Computed values

crystal  space group  method  shear modulus G [GPa]  E-modulus [GPa]  experiment
Os2GaAl3  C2  r²SCAN  123  307  -
CaO<sub>9</sub>Si<sub>4</sub>  P321, No. 150  r²SCAN  55  142  -
Be<sub>12</sub>Mo  I4/mmm, No. 139  r²SCAN  164  357  Be12Mo (phase not stated): Young's modulus = 82.7 GPa (1644 K)
BaBi<sub>4</sub>Ti<sub>4</sub>O<sub>15</sub> (barium bismuth titanate)  Cmc2<sub>1</sub>, No. 36  r²SCAN  39  100  -
NiPdTi<sub>6</sub>  Pm-3, No. 200  PBEsol  46  126  -
W3Mo2O15  R3c  r2SCAN+U+rVV10  33  81  -
CuNiPt<sub>2</sub>  P4/mmm, No. 123  r²SCAN  80  214  -
CeHf<sub>2</sub>N<sub>3</sub>O  Pnma, No. 62  r²SCAN  108  273  -
Al<sub>7</sub>As<sub>9</sub>BFeO<sub>36</sub>  C2, No. 5  r2SCAN+U  27  66  -
AlRhO3  R-3  r²SCAN  122  315  -
Cu<sub>2</sub>GeMnSe<sub>4</sub>  Pmn2<sub>1</sub>, No. 31  r²SCAN  24  64  -
ThNi7  P-3m1  r²SCAN  75  196  -